First-principles data

| Compound | Symmetry | Case | Theory | Remark | Result |
|---|---|---|---|---|---|
| α-Al2O3 | R-3c | F on O's site next to a vacancy of O, net spin 0 μB at charge +1 and 1 μB at charge 0, in a metastable form at charge +1 | HISS | such values missed their lab check | photoluminescence linewidth at 0 K for recombination of a valence-band hole with the defect in charge state 0 0.71 eV |
| 4H-SiC | P63mc | Mg on Si's site next to interstitial F, on the hexagonal site of Si, net spin 1 μB at charge -2 and 0 μB at charge -3 | HSE06 hybrid DFT | one charge is never the lowest (negative U); the pair isn't bound at some charges; such values missed their lab check | photoluminescence linewidth at 0 K for recombination of a valence-band hole with the defect in charge state -3 0.40 eV |
| alpha-quartz SiO2 | P3221 | Zr on Si's site next to interstitial H, net spin 0 μB at charge +1 and 1 μB at charge 0 | HISS | one charge is never the lowest (negative U); such values missed their lab check | FWHM at 0 K of the luminescence from electron capture by a centre of charge +1 0.59 eV; photoluminescence linewidth at 0 K for recombination of a valence-band hole with the defect in charge state 0 0.59 eV |
| B3 AlAs | - | vacancy on the aluminum sublattice (VAl), net magnetization 2 μB (q = -1), 1 μB (q = -2) | DD-r²SCAN | the spin is unsure; such values missed their lab check | photoluminescence linewidth at 0 K for recombination of a valence-band hole with the defect in charge state -2 0.15 eV |
| c-BN | - | vacancy on the nitrogen sublattice (VN), net magnetization 0 μB (q = +1), 1 μB (q = 0) | HSE06 hybrid DFT | such values missed their lab check | photoluminescence linewidth at 0 K for recombination of a valence-band hole with the defect in charge state 0 0.76 eV |
| beta-Si3N4 | - | boron-vacancy pair (BSi–VN), nitrogen site having 3 silicon neighbours, mean distance 1.73 Å, excess of spin-up over spin-down worth 0 μB at charge +2 and 1 μB at charge +1 | HISS | one charge is never the lowest (negative U); such values missed their lab check | FWHM at 0 K of the luminescence from electron capture by a centre of charge +2 0.64 eV |
| zinc-blende InP | F-43m | Cr on In's site, net spin 2 μB at charge +1 and 3 μB at charge 0 | DD-r²SCAN | may be a broken-symmetry spin state; such values missed their lab check | FWHM at 0 K of the luminescence from electron capture by a centre of charge +1 0.15 eV |
| baddeleyite-type HfO2 | - | silicon-tungsten pair (SiHf–WHf), net magnetization 0 μB (q = +2), 1 μB (q = +1) | DD-r²SCAN | the host also self-traps holes; such values missed their lab check | photoluminescence linewidth at 0 K for recombination of a valence-band hole with the defect in charge state +1 0.54 eV |
| rutile GeO2 | P42/mnm | mercury at the germanium position (HgGe), net magnetization 1 μB (q = -1), 0 μB (q = -2) | r2SCAN meta-GGA | such values missed their lab check | photoluminescence linewidth at 0 K for recombination of a valence-band hole with the defect in charge state -2 0.55 eV |
| ordered Hf0.5Zr0.5O2 | Pc | antimony at the hafnium position (SbHf), net magnetization 0 μB (q = +1), 1 μB (q = 0) | HSE06 hybrid DFT | one charge is never the lowest (negative U); the host also self-traps holes; such values missed their lab check | photoluminescence linewidth at 0 K for recombination of a valence-band hole with the defect in charge state 0 0.56 eV |
| wurtzite GaN | P63mc | Mn on Ga's site next to S on N's site, net spin 4 μB at charge +1 and 5 μB at charge 0, in a metastable form at charge +1 | HISS | such values missed their lab check | FWHM at 0 K of the luminescence from electron capture by a centre of charge +1 0.52 eV |
| cubic Sc2O3 | - | vacancy on the scandium sublattice (VSc), scandium site having 6 oxygen neighbours, mean distance 2.12 Å, excess of spin-up over spin-down worth 1 μB at charge 0 and 0 μB at charge -1 | DD-r²SCAN | one charge is never the lowest (negative U); such values missed their lab check | FWHM at 0 K of the luminescence from electron capture by a centre of charge 0 0.71 eV; photoluminescence linewidth at 0 K for recombination of a valence-band hole with the defect in charge state -1 0.64 eV |
| C | Fd-3m | beryllium-hydrogen pair (Be_C–H_i), net magnetization 1 μB (q = 0), 0 μB (q = -1) | r2SCAN meta-GGA | such values missed their lab check | FWHM at 0 K of the luminescence from electron capture by a centre of charge 0 0.44 eV |
| diamond cubic Si | Fd-3m | bismuth-tellurium pair (BiSi–TeSi), net magnetization 0 μB (q = +1), 1 μB (q = 0) | r2SCAN meta-GGA | it has rearranged away from the named sites; depends on the cell's size; such values missed their lab check | photoluminescence linewidth at 0 K for recombination of a valence-band hole with the defect in charge state 0 0.06 eV |
| wurtzite ZnO | P63mc | Au on Zn's site, net spin 1 μB at charge 0 and 0 μB at charge -1 | HSE06 hybrid DFT | such values missed their lab check | photoluminescence linewidth at 0 K for recombination of a valence-band hole with the defect in charge state -1 0.35 eV |
| cubic BAs | F-43m | hydrogen interstitial (H_i), spin magnetic moments of 1 and 0 μB in charge states 0 and -1, respectively, metastable in charge state -1 | HISS | such values missed their lab check | FWHM at 0 K of the luminescence from electron capture by a centre of charge 0 0.13 eV; photoluminescence linewidth at 0 K for recombination of a valence-band hole with the defect in charge state -1 0.17 eV |
| zinc-blende GaAs | F-43m | C on As's site next to a vacancy of As, net spin 0 μB at charge 0 and 1 μB at charge -1, in a metastable form at charge 0 | HISS | one charge is never the lowest (negative U); such values missed their lab check | photoluminescence linewidth at 0 K for recombination of a valence-band hole with the defect in charge state -1 0.16 eV |
| anatase TiO2 | I41/amd | cobalt at the titanium position (CoTi), spin magnetic moments of 3 and 2 μB in charge states +2 and +1, respectively, metastable in charge state +1 | HISS | the same atoms are lower as another defect; the spin is unsure; such values missed their lab check | FWHM at 0 K of the luminescence from electron capture by a centre of charge +2 0.58 eV |
| diamond-cubic Ge | Fd-3m | vacancy of Ge next to interstitial O, net spin 0 μB at charge 0 and 1 μB at charge -1 | HISS | such values missed their lab check | FWHM at 0 K of the luminescence from electron capture by a centre of charge 0 0.09 eV; photoluminescence linewidth at 0 K for recombination of a valence-band hole with the defect in charge state -1 0.09 eV |
| zincblende Si0.5Ge0.5 | - | vacancy-hydrogen pair (V_Ge–H_i), ordered-alloy cell, N↑ − N↓ equivalent to 1 μB with defect charge 0 and 0 μB with defect charge -1 | HISS | the same atoms are lower as another defect; the spin is unsure; such values missed their lab check | FWHM at 0 K of the luminescence from electron capture by a centre of charge 0 0.08 eV; photoluminescence linewidth at 0 K for recombination of a valence-band hole with the defect in charge state -1 0.07 eV |
| wurtzite AlN | P63mc | W on Al's site, net spin 3 μB at charge 0 and 4 μB at charge -1 | HISS | the spin is unsure; such values missed their lab check | FWHM at 0 K of the luminescence from electron capture by a centre of charge 0 0.42 eV; photoluminescence linewidth at 0 K for recombination of a valence-band hole with the defect in charge state -1 0.49 eV |
| cubic In2O3 | - | sodium at the indium position (NaIn), indium site having 6 oxygen neighbours, mean distance 2.19 Å, excess of spin-up over spin-down worth 1 μB at charge +1 and 0 μB at charge 0 | HISS | the same atoms are lower as another defect; such values missed their lab check | FWHM at 0 K of the luminescence from electron capture by a centre of charge +1 0.52 eV |
| antiferrodistortive SrTiO3 | - | silver at the titanium position (AgTi), net magnetization 1 μB (q = 0), 2 μB (q = -1) | HISS | one charge is never the lowest (negative U); depends on the cell's size; may include a distortion of the host itself; such values missed their lab check | FWHM at 0 K of the luminescence from electron capture by a centre of charge 0 0.65 eV |
| hexagonal La2O3 | P-3m1 | vanadium (V, which isn't a vacancy) on La's site, net spin 0 μB at charge +2 and 1 μB at charge +1 | r2SCAN meta-GGA | the host also self-traps holes; such values missed their lab check | photoluminescence linewidth at 0 K for recombination of a valence-band hole with the defect in charge state +1 0.49 eV |